| formula | case | theory | remark | Mo 3d5/2 BE (vs. E<sub>F</sub>, one-point calibration to experiment) [eV] | Mo 3d5/2 binding energy shift relative to the substrate peak [eV] | initial-state contribution to the Mo 3d5/2 core-level shift relative to the substrate peak [eV] | screening component of the substrate-referenced molybdenum 3d5/2 binding-energy shift [eV] |
|---|---|---|---|---|---|---|---|
| clean Mo(110) | surface Mo atom (bonded to H and 10 Mo, and to 2 C of the adsorbate; 0.1 Å above the adsorbate-free surface's top heavy atom) beside intact adsorbed acetylacetone (enol), 0.89 nm⁻² coverage | r2SCAN ΔSCF on r2SCAN+rVV10 geometries | its lab check passed, but had no case like this | 227.79 | -0.10 | -0.02 | -0.08 |